| crystal | system | functional | minimum As-Si distance from the solute [Å] | Hirshfeld spin moment of the As solute [μ_B] | Voronoi volume of the As solute [Å^3] |
|---|---|---|---|---|---|
| interstitial As at the Σ5 (001) twist grain boundary in diamond-cubic Si | most stable site, charge 0, one solute atom per 1.48 nm² | r²SCAN | 2.27 | 0.44 | 21.2 |